First-principles data

zircon-type scandium vanadate (space group I4$_1$/amd) by DFT-r2SCAN -> magnetization M 0.00 Bohr magnetons per atom
NaMnO$_4$ (sodium permanganate) (space group I4$_1$/a) by DFT-r2SCAN -> magnetization M 0.00 Bohr magnetons per atom
Ni$_2$LuSi$_3$ (space group I4/mmm) by DFT-r2SCAN (remark: the magnetic order is undecided) -> magnetization M 0.00 Bohr magnetons per atom
InPo (space group Fm-3m) by r2SCAN+rVV10 -> magnetization M 0.00 Bohr magnetons per atom
YAuO2 (space group R-3m) by DFT-r2SCAN -> magnetization M 0.00 Bohr magnetons per atom
PbHgS$_4$C$_4$N$_4$ (space group I222) by DFT-r2SCAN -> magnetization M 0.00 Bohr magnetons per atom
V3ScSm2O12 (space group I41/amd, No. 141) by DFT-r2SCAN (remark: 4f moments left out) -> magnetization M 0.00 Bohr magnetons per atom
PaNaXe$_2$Cl$_6$ (space group Fm-3m) by r2SCAN+rVV10 -> magnetization M 0.00 Bohr magnetons per atom
La3Mg (space group Pm-3m) by r2SCAN+rVV10 -> magnetization M 0.00 Bohr magnetons per atom
AlBaSiH (space group P3m1) by DFT-r2SCAN -> magnetization M 0.00 Bohr magnetons per atom
ZnCuPt$_2$ (space group P4/mmm) by DFT-PBEsol -> magnetization M 0.00 Bohr magnetons per atom
NaZr2H3O3 (space group R3m) by r2SCAN+rVV10 -> magnetization M 0.00 Bohr magnetons per atom